formula	case	theory	remark	result
inward hopping of Cl at the Ti (0001) facet	1.9 Cl atoms/nm², from its most stable site on the surface to that up to 2.15 Å deep	BEEF-vdW on rescaled rev-vdW-DF2 geometries	not checked against measurements; magnetic, but relaxed without spin	overall barrier (without zero-point energy) 3.48 eV
La2O3 (0001) (hexagonal, hydroxylated, 10.0 OH/nm²)	reaction OH* + NH3 → NH2* + H2O (surface group's replacement), 1.20 nm² cell	RPBE//r²SCAN+rVV10	not checked against measurements; a higher saddle may lie on the way; a lower path may exist; the path ends above the lowest product, and the step's own rise may be far lower; the product isn't quite the equation's; the saddle covers only a later part of the step	overall barrier (largest rise from any state to a later one, desorption included) 1.42 eV
outward diffusion of H at the Al/Ru-terminated RuAl(110) surface	the most weakly bound atom of an adsorbed layer of 10.5 H atoms/nm² (8 per cell), with the others left on the surface, from its most stable site 2.15 to 4.3 Å deep to that up to 2.15 Å deep	rev-vdW-DF2	not checked against measurements	overall barrier (without zero-point energy) 0.20 eV; zero-point correction to the barrier -0.06 eV; rate prefactor (300 °C) 1.1e+13 s⁻¹
hydroxylated monoclinic HfO2(-111), with 2.3 terminal OH, 2.3 bridging OH and 2.3 H2O per nm²	reaction O-H* + Sn(NMe2)4 → O-Sn(NMe2)3* + HNMe2 (first ligand exchange), 1.31 nm² cell	r²SCAN+rVV10	this method missed its lab check on barriers; a barrierless path may exist; the path ends above the lowest product, and the step's own rise may be far lower	overall barrier (largest rise from any state to a later one, desorption included) 1.16 eV
hydroxylated bixbyite In2O3(111) surface with a bridging OH density of 3.4 nm⁻²	reaction O-H* + Sn(iPr)(NMe2)3 → O-Sn(iPr)(NMe2)2* + HNMe2 (first ligand exchange), 1.78 nm² cell	RPBE//r²SCAN+rVV10	r2SCAN+rVV10 missed its lab check on barriers; the path ends above the lowest product, and the step's own rise may be far lower	overall barrier (largest rise from any state to a later one, desorption included) 0.74 eV
MgF2(110)	ligand transfer F* + SOCl2 → Cl* + SOFCl, which hands Cl to a top Mg atom (originally bonded to 5 F), 1.58 nm² cell	rev-vdW-DF2//r²SCAN+rVV10	r2SCAN+rVV10 missed its lab check on barriers; a lower path may exist; the product has a lower form	overall barrier (largest rise from any state to a later one, desorption included) 2.12 eV
β-Si3N4 (0001) surface with NH2 and NH densities of 6.0 and 6.0 nm⁻², respectively	reaction N-H* + Ni(iPr-amd)2 → N-Ni(iPr-amd)* + HiPr-amd (first ligand exchange; iPr-amd = N,N'-diisopropylacetamidinato), 1.50 nm² cell	HSE06-D3(BJ)//r²SCAN+rVV10	r2SCAN+rVV10 missed its lab check on barriers; a higher saddle may lie on the way; a spin crossing wasn't calculated; the path ends above the lowest product, and the step's own rise may be far lower	overall barrier (largest rise from any state to a later one, desorption included) 1.65 eV
C migration toward the Si-terminated (021) face of ZrSi2 from below	axes c < a < b, 1.6 C atoms/nm², from its most stable site up to 2.58 Å deep to that on the surface	r²SCAN+rVV10 on rescaled rev-vdW-DF2 geometries	not checked against measurements; a host atom moved far off its site	overall barrier (without zero-point energy) 1.11 eV
m-ZrO2(-111) carrying 2.3 terminal OH/nm², 2.3 bridging OH/nm² and 2.3 H2O/nm²	reaction O-H* + ZrCp(NMe2)3 → O-Zr(C5H5)(NMe2)2* + HNMe2 (first ligand exchange), 1.33 nm² cell	ωB97M-V//r²SCAN+rVV10	r2SCAN+rVV10 missed its lab check on barriers; a lower path may exist; includes a rearrangement after desorption	overall barrier (largest rise from any state to a later one, desorption included) 0.16 eV
HfF4(100)	ligand transfer F* + Ga(CH3)3 → CH3* + GaF(CH3)2, which hands CH3 to a top Hf atom (originally bonded to 6 F), 1.52 nm² cell	rev-vdW-DF2//r²SCAN+rVV10	r2SCAN+rVV10 missed its lab check on barriers; a lower path may exist; a more strongly bound state lies off this path	overall barrier (largest rise from any state to a later one, desorption included) 1.71 eV
hydroxylated wurtzite ZnO(0001), with 5.6 bridging OH per nm²	reaction OH* + HCOOH → O2CH* + H2O (surface group's replacement), 1.08 nm² cell	rev-vdW-DF2//r²SCAN+rVV10	not checked against measurements; no saddle was found; the polar slab has an unscreened field; the product isn't quite the equation's	overall barrier (largest rise from any state to a later one, desorption included) 1.06 eV
amorphous SiO2 with 4.1 F per nm²	etch step (*O)SiF3 + F(g) → *O• + SiF4(g) (F• breaking the last Si-O back bond, from the Si side; once the site has reacted with 2 HF), at a site where one Si atom starts bonded to F at 1.56, F at 1.57, F at 1.57, O at 1.60 Å, 1.45 nm² cell	HSE06-D3(BJ)//r²SCAN+rVV10	this method missed its lab check on barriers; no saddle was found; one patch of a glass that a learned potential made; one site of one small amorphous model; semilocal DFT tends to lower or remove radicals' barriers; the surface is metastable, as it has a lower form	overall barrier (largest rise from any state to a later one, desorption included) 0.43 eV